low-density a-InGaZnO$_{4}$ (ρ = 5.24 g/cm³), Ga atom (with a share of the trapped electrons; neighbours O at 1.84, 1.88 and 1.89 Å; nearest metal Zn at 2.56 Å; 1.67 Å from the defect) at an O vacancy holding one H (charge -1; as H on metal; the missing O was bonded to 1 Ga and 2 Zn; nearest metals Zn at 1.3 Å, Zn at 1.6 Å, Ga at 1.7 Å, In at 3.1 Å and Zn at 3.5 Å) by LAK ΔSCF on r²SCAN geometries (remark: not checked against measurements; a learned potential made the glass; metals trap two of the electrons, and in HSE06 such forms are almost never as stable as charge +1; without the cell's charged background, about 0.2 eV higher per unit of positive charge) => core-level Ga 2p binding-energy shift (relative to its element's mean in the defect-free film) -0.79 eV
amorphous SiO$_{2}$ with 4.1×10¹⁴ OH/cm², reaction O-H* + O-InMe2* → (O)2InMe* + CH4 (later ligand exchange; following O-H* + InMe3 → O-InMe2* + CH4; the grafted In is bonded to one O of the surface), surface cell area 1.45 nm² by ωB97M-V//r²SCAN+rVV10 (remark: r2SCAN+rVV10 missed its lab check on barriers; one patch of a glass that a learned potential made) => activation barrier 1.21 eV, reverse barrier (from the adsorbed products) 1.19 eV